Computed values

crystal  symmetry  theory  result
CuAu-ordered GaAlN2  P-4m2  DFT-PBEsol  lattice parameter along the a axis 3.142 angstrom; cell parameter along the c axis 4.424 angstrom; theoretical density 4.741 g/cm^3; mean distance to the closest neighbouring atom 1.908 angstrom; minimum first-shell coordination distance d$_{min}$ of N 1.895 angstrom; maximum first-shell N–neighbour separation r$_{max}$ 1.948 angstrom
Co1 Cu1 Pt1  I4mm, tetragonal  MACE-MPA-0 (machine-learned potential)  lowest zone-centre optic mode frequency (negative when imaginary) 119.0 cm^-1
SiAl2  P-3m1  SevenNet-l3i5 (machine-learned potential)  V/N 16 Å³ per atom
HgZnS2  P63mc  DFT-PBEsol  elastic-constant Debye temperature T$_D$ 227.7 K